Computed values

## a-SiO2 with 4.1 surface OH sites per nm², band of the bend of OH bonded to Si (mixed with the rock of CH3 bonded to N; 2 modes per cell) at the reacting site after the step O-H* + O-Hf(C5H5)(NMe2)2* → (O)2Hf(C5H5)(NMe2)* + HNMe2 (earlier: HfCp(NMe2)3 binds at O-H and loses NMe2 as HNMe2), 1.5 nm² cell
PBEsol results
remark: not checked against measurements; one small patch, and a learned potential made the glass; the product may have lower forms
infrared intensity (per cell, field normal to the surface): 48 km/mol